First-principles data

HSE06 on r2SCAN geometries run on amorphous In-Ga-Zn-O (In:Ga:Zn = 1:1:4), O atom (bonded to 3 Zn; to 4 Zn without the defect; 2.75 Å from the defect) at an O vacancy (charge +2; the missing O was bonded to 1 In, 1 Ga and 2 Zn; nearest metals Ga at 2.0 Å, Zn at 2.1 Å, Zn at 2.6 Å, In at 2.7 Å and Zn at 3.2 Å) (remark: such values missed their lab check; a learned potential made the glass; includes a lasting rearrangement of the glass) finished: ¹⁷O C_Q = 2.12 MHz
CCSD(T)//ωB97X-D3(BJ) run on the gas-phase ion-pair formation e⁻ + GeH2(SMe2) → GeH2⁻ + Me2S⁺ + e⁻ (remark: not checked against measurements) finished: thermodynamic threshold energy at 0 K = 8.53 eV